Simulation summary

Sn2Co3Fe11 (Pm-3m) by r2SCAN meta-GGA → volume per atom 12.8 Å³ per atom
Fe4Se3Br2 (P4) by r2SCAN+rVV10 → volume per atom 23.4 Å³ per atom
Ag2RhO6As (P-1) by r2SCAN meta-GGA → volume per atom 13.0 Å³ per atom
MnTlCl3 (Pnma) by r2SCAN+U → ρ 4.80 g/cc, energy relative to competing phases 9 meV atom⁻¹ [observed: MnTlCl3 (phase not stated): density 4.74 g/cm³ (297 K, immersion in n-dodecane)]
WMg3O6 (R-3) by HSE06 hybrid DFT → calculated energy band gap 4.83 eV
alpha-AlCuCl4 by DFT (PBE) → ρ 2.41 g/cc, energy relative to competing phases -20 meV atom⁻¹, atomization energy per atom 3.32 eV/atom
Na3Cu2SiP3 (Pmmn) by HSE06 hybrid DFT → calculated energy band gap 0.00 eV
TlSe-type InTlS2 by r2SCAN meta-GGA → E_form -0.68 eV/atom
NbNS (P3m1) by r2SCAN+rVV10 → volume per atom 16.5 Å³ per atom
Mn4Y3CaSi4 (P4mm) by r2SCAN meta-GGA → ρ 4.51 g/cc, atomization energy per atom 4.45 eV/atom, D(E_F) 0.52 per eV per atom
Au3KS2 (P-3m1) by HSEsol → E_form -0.45 eV/atom
Mn3K2O4 (Fddd) by r2SCAN meta-GGA → total magnetic moment per atom 0.56 Bohr magnetons per atom